Calculated properties

Calculations on a single Ti adatom on Rh(100) with transition-state theory on RPBE with r2SCAN+rVV10's prefactor (remark: the same calculation in r2SCAN+rVV10 missed its lab check on barriers) yield a single-path hopping rate in the most favourable direction at 25 °C of 11 s⁻¹, a single-path hopping rate in the most favourable direction at 100 °C of 2100 s⁻¹, a single-path hopping rate in the most favourable direction at 250 °C of 820000 s⁻¹ and a single-path hopping rate in the most favourable direction at 400 °C of 2.3e+07 s⁻¹.